We ran GGA-PBEsol on La3Ge [Pm-3m] and found that its orientationally averaged unscreened plasma frequency is 4.756 eV, its ρ × λ (directional average) is 9.547 10⁻¹⁶ Ω m², its Poisson's ratio (Hill) is 0.270, its polycrystalline longitudinal sound velocity is 3.473 km/s, its polycrystalline transverse sound velocity is 1.949 km/s and its θ<sub>D</sub> from the mean sound velocity is 213.6 K.

When BaAgAl2Si [Imm2] is calculated with r²SCAN (remark: doubtful), the orientationally averaged unscreened plasma frequency is 3.886 eV and the ρ × λ (directional average) is 24.61 10⁻¹⁶ Ω m².

When Sr<sub>2</sub>PdAgN [P4/mmm] is calculated with GGA-PBEsol (remark: doubtful), the orientationally averaged unscreened plasma frequency is 3.212 eV.

When Zr<sub>2</sub>CuSb<sub>3</sub> [P-4m2] is calculated with r²SCAN, the orientationally averaged unscreened plasma frequency is 3.541 eV, the ab-plane unscreened plasma frequency is 4.161 eV, the c-axis Drude plasma frequency is 1.729 eV, the ρ × λ (directional average) is 23.25 10⁻¹⁶ Ω m², the bulk resistivity × MFP, basal plane is 17.50 10⁻¹⁶ Ω m² and the ρλ along the c-axis is 67.91 10⁻¹⁶ Ω m².

When HfSe [P6<sub>3</sub>/mmc] is calculated with r²SCAN, the orientationally averaged unscreened plasma frequency is 3.579 eV, the ab-plane unscreened plasma frequency is 3.510 eV, the c-axis Drude plasma frequency is 3.711 eV, the ρ × λ (directional average) is 24.99 10⁻¹⁶ Ω m², the bulk resistivity × MFP, basal plane is 24.04 10⁻¹⁶ Ω m² and the ρλ along the c-axis is 27.13 10⁻¹⁶ Ω m².

We ran r²SCAN on ScPdSn [P6<sub>3</sub>mc] and found that its orientationally averaged unscreened plasma frequency is 4.316 eV, its ab-plane unscreened plasma frequency is 3.963 eV, its c-axis Drude plasma frequency is 4.947 eV, its ρ × λ (directional average) is 12.93 10⁻¹⁶ Ω m², its bulk resistivity × MFP, basal plane is 16.61 10⁻¹⁶ Ω m² and its ρλ along the c-axis is 8.954 10⁻¹⁶ Ω m².

When SrPt<sub>4</sub>Ag [F-43m] is calculated with GGA-PBEsol, the orientationally averaged unscreened plasma frequency is 4.144 eV, the ρ × λ (directional average) is 15.13 10⁻¹⁶ Ω m², the Poisson's ratio (Hill) is 0.323, the polycrystalline longitudinal sound velocity is 4.081 km/s, the polycrystalline transverse sound velocity is 2.086 km/s and the θ<sub>D</sub> from the mean sound velocity is 265.2 K.

We ran r²SCAN on TiZr<sub>2</sub>Zn<sub>3</sub> [P4/mmm] (remark: doubtful) and found that its orientationally averaged unscreened plasma frequency is 1.827 eV, its ab-plane unscreened plasma frequency is 1.891 eV, its c-axis Drude plasma frequency is 1.690 eV, its ρ × λ (directional average) is 50.83 10⁻¹⁶ Ω m², its bulk resistivity × MFP, basal plane is 47.62 10⁻¹⁶ Ω m² and its ρλ along the c-axis is 58.75 10⁻¹⁶ Ω m².